Compound & Symmetry & Case & Method & Remark & Result \\
\hline
Ru & No. 194 & unsupported (10$\bar{1}$0) film with a thickness of 0.7 nm, made, 6 atomic layers, both faces Ru-terminated and cut 0.78 Å above the next layer, with 8.7 Cl atoms/nm² adsorbed in an ordered layer on the top face & PBEsol on rescaled r2SCAN geometries & this method missed its lab check on elements' work functions & WF (avg. of top and bottom faces) 5.01 eV \\
decomposition of surface-bound HCOOH to surface-bound COOH and H on Rh(111) with 3.0 coadsorbed CH$_{2}$CHCH$_{2}$ per nm² & - & 1.01 nm² cell & r2SCAN+rVV10//rev-vdW-DF2 & the same calculation in rev-vdW-DF2 missed its lab check on clean surfaces' barriers; any barrier to entering the layer is left out; the slab's lower magnetic state isn't used & transition-state energy relative to the gas-phase reactant -0.56 eV \\
amorphous InZnO_x (In/Zn = 1/2) & - & Zn atom (bonded to 4 O; 3.37 Å from the defect) at an O vacancy (charge +2; the missing O was bonded to 2 In and 2 Zn; nearest metals In at 2.2 Å, Zn at 2.3 Å, Zn at 2.4 Å, In at 2.6 Å and Zn at 3.4 Å) & r2SCAN meta-GGA & such values missed their lab check; a learned potential made the glass; includes a lasting rearrangement of the glass & QCC C_Q for Zn-67 -15.2 MHz; quadrupole asymmetry parameter η 0.85 \\
wurtzite GaN & No. 186 & Sn$_{Ga}$ center, charge +1, no free-carrier scattering, averaged over directions & HSE06 (partly with r2SCAN force constants) + T-matrix and Boltzmann transport & the same calculation in r2SCAN missed its lab check on dopants that give free carriers; the defect's scattering is probably a little low & lattice heat conductivity for 1 × 10¹⁷ defects per cubic centimetre at 300 K 238 W/(m K); κ$_{L}$ at 300 K with 1 × 10¹⁸ defects/cm³ 237 W/(m K); κ$_{lat}$(300 K) at a defect concentration of 1×10¹⁹ cm⁻³ 225 W/(m K); κ$_{latt}$(300 K) at a defect concentration of 1×10²⁰ cm⁻³ 162 W/(m K); κ$_{L}$ at 300 K with 1 × 10²¹ defects/cm³ 72.0 W/(m K) \\
cubic TiBr$_{4}$ & - & - & rev-vdW-DF2 & not checked against measurements & enthalpy of formation at 298 K from solid Ti and Br$_{2}$ gas at 1 bar (harmonic approximation) -1.431 eV/atom \\
brookite TiO2 with 2 Ba for Ti and 2 O vacancies in 8 formula units & - & lowest arrangement found, stress-free & DFT (PBEsol) & the same calculation in r2SCAN+rVV10 missed its lab check; the rutile cell is probably only metastable; the rutile cell is partly reconstructed; the brookite cell is probably only metastable; the brookite cell is partly reconstructed; these methods wrongly put other TiO2 phases below rutile; the brookite cell's phonons weren't tested & total energy with respect to the rutile phase -139.7 meV per formula unit \\
amorphous In-Zn oxide (In:Zn = 5:1) & - & O atom (neighbours Zn at 2.03 Å (which has 4 O), In at 2.10 Å (5 O), In at 2.13 Å (6 O), Zn at 2.19 Å (5 O); H at 2.18 Å; 2.18 Å from the defect) at interstitial H (charge 0; as H on metal; nearest metals Zn at 1.9 Å, Zn at 2.8 Å, Zn at 3.0 Å, In at 3.0 Å and In at 3.1 Å) & HSE06 on r2SCAN geometries & a learned potential made the glass; this form is never the stable one in HSE06 & atomic s spin population ρ$_{s}$ in the PAW sphere 0.010 electrons; p spin population ρ$_{p}$ inside the atom's PAW sphere 0.108 electrons \\
gas-phase dissociation Ti(NH2)(NMe2)2 → Ti(NH2)(NMe2) + NMe2 & - & - & r2SCAN-D4//ωB97X-D3(BJ) & not checked against measurements; a structure keeps a stray imaginary mode & energy required to break the bond at T = 0 K 3.44 eV \\
amorphous SiO2 with 4.1 OH per nm² & - & reaction [C4H7O2]* + Hf(NMe2)4 → NMe2* + [C4H7O2]Hf(NMe2)3 (Hf(NMe2)4 = tetrakis(dimethylamido)hafnium) at a full inhibitor layer of butanoic acid (bound by nPrCOOH + OH* → C4H7O2* + H2O; 3.4 per nm²), 1.45 nm² cell & optB88-vdW//r2SCAN+rVV10 & not checked against measurements; one patch of a glass that a learned potential made; the separated products may be too high; the slab has a lower form & E(separated products) − E(separated reactants) -0.15 eV \\
gaseous SH(OiPr) & - & name: hydrido(isopropoxo)sulfur & ωB97M-V without VV10//ωB97X-D3(BJ) & - & permanent dipole moment 1.82 D \\
zinc-blende SiC & - & Va$_{C}$-B$_{C}$ pair, in its lowest form at each charge & DD-r2SCAN & not checked against measurements & relaxation volume (charge state -1, electron reservoir at the VBM) 2.9 Å³; defect relaxation volume in charge state -1 at E$_{F}$ = E$_{CBM}$ 3.2 Å³; lowest (most negative or least positive) strain derivative of the formation energy among defect orientations, (001) biaxial tension, charge state -1, Fermi level at the valence band maximum -199 meV/%; (dE_f/dε_∥)_max over orientations, (001) biaxial strain, tension positive, q = -1, E$_{F}$ = E$_{VBM}$ 230 meV/%; strain derivative of the defect formation energy for uniaxial stress along [110] (tensile strain positive), charge state -1, E$_{F}$ at the VBM, minimum over defect orientations -115 meV/%; strain coefficient of the formation energy (tension positive) for uniaxial loading along [110] with free lateral relaxation, most positive over orientations, charge -1, Fermi level at E$_{V}$ 133 meV/% \\
reaction Al(C2H5)(acac)* → Al(C2H5)* + acac* on Al-terminated θ-CuAl2(001) & - & acac: acetylacetonate & harmonic transition-state theory on RPBE//rev-vdW-DF2 & the surface itself rearranges; DFT didn't follow the whole path & lg(k$_{rev}$/s⁻¹) at 300 °C, site-normalised, unit coverages 7.7 \\